With ωB97X-D3(BJ), we obtain for gaseous Zn(OH)(hfac)⁺ (doublet, cation of: (hexafluoroacetylacetonato)(hydroxo)zinc) a minimum center–ligand bond length r(Zn–O) of 1.754 angstrom, a largest Zn–O separation between centre and ligand of 2.059 angstrom, a minimum bond angle θ(O–Zn–O) of 86 ° and a θ_max(O–Zn–O) of 147 °.
Calculations on gaseous Zn(OiPr)2⁻ (doublet, anion of: diisopropoxozinc) with ωB97X-D3(BJ) yield a minimum center–ligand bond length r(Zn–O) of 1.907 angstrom, a largest Zn–O separation between centre and ligand of 1.920 angstrom and an O–Zn–O angle of 116 °.